Computed values

With HSE, we obtain for CaSO4 (I-42m) a ΔEf of -2.27 eV per atom. Experiment gives CaSO4 (Cmcm) a formation enthalpy of -1434.1 kJ/mol (298 K, insoluble form).